When orthorhombic SrIn5Ga2 [Immm, orthorhombic] is calculated with r2SCAN meta-GGA, the energy of formation is -0.2 eV/atom.
We ran r2SCAN meta-GGA on hexagonal Ru3Rh [P63/mmc, hexagonal] and found that its energy of formation is 0.0 eV/atom.
When monoclinic Zn2SnAs3 [Cc, monoclinic] is calculated with r2SCAN+rVV10, the energy of formation is -0.2 eV/atom.
We ran r2SCAN meta-GGA on triclinic Ni4Pt2Ga [P1, triclinic] and found that its energy of formation is -0.2 eV/atom.
When cubic Fr2TlGaF6 [Fm-3m, cubic] is calculated with r2SCAN meta-GGA, the energy of formation is -2.8 eV/atom.
When triclinic CaAsO3 [P-1, triclinic] is calculated with r2SCAN meta-GGA, the energy of formation is -2.3 eV/atom.
We ran r2SCAN meta-GGA on tetragonal LaScGa6 [P4/mmm, tetragonal] and found that its energy of formation is -0.5 eV/atom.
We ran r2SCAN+rVV10 on monoclinic K3CeBr7 [Cm, monoclinic] and found that its energy of formation is -1.9 eV/atom.
When Hf2MnPd [P4/mmm] is calculated with r2SCAN meta-GGA, the energy of formation is -0.4 eV/atom.
When Mg14NiVO16 [Pmmm] is calculated with r2SCAN+U, the energy of formation is -2.9 eV/atom.
We ran r2SCAN+U on Mg3Mn2Si4O14 [C2/c] and found that its energy of formation is -2.8 eV/atom.
When InPS4 [C2/m] is calculated with r2SCAN+rVV10, the energy of formation is -0.5 eV/atom.
We ran r2SCAN+rVV10 on triclinic C15H6BrF4N [P-1, triclinic] and found that its energy of formation is -0.2 eV/atom.
When MnNi2Zn2 [C2/m] is calculated with r2SCAN meta-GGA, the energy of formation is -0.2 eV/atom.
We ran r2SCAN meta-GGA on tetragonal ScMgCo4B4 [P4/mmm, tetragonal] and found that its energy of formation is -0.4 eV/atom.
We ran r2SCAN+rVV10 on orthorhombic C2H6ClN5 [P212121, orthorhombic] and found that its energy of formation is 0.0 eV/atom.
We ran r2SCAN meta-GGA on PuRhIrGe2 [I-4m2] and found that its energy of formation is -0.8 eV/atom.
When orthorhombic Y2InGe2 [Cmmm, orthorhombic] is calculated with r2SCAN meta-GGA, the energy of formation is -0.7 eV/atom.
When rhombohedral Eu3TaO6 [R-3, rhombohedral] is calculated with r2SCAN meta-GGA, the energy of formation is -3.3 eV/atom.
We ran r2SCAN meta-GGA on hexagonal YMgPd [P-62m, hexagonal] and found that its energy of formation is -0.7 eV/atom.
When Ca2ScIn3 [Cmmm] is calculated with r2SCAN meta-GGA, the energy of formation is -0.5 eV/atom.
We ran r2SCAN meta-GGA on Mo2Mn3Si [R-3m] and found that its energy of formation is -0.1 eV/atom.
We ran r2SCAN meta-GGA on orthorhombic LaWC2 [Pnma, orthorhombic] and found that its energy of formation is -0.2 eV/atom.
When CsCl-type potassium fluoride is calculated with r2SCAN meta-GGA, the energy of formation is -2.9 eV/atom. Experiment gives KF (Fm-3m) a formation enthalpy of -569.5 kJ/mol (298 K).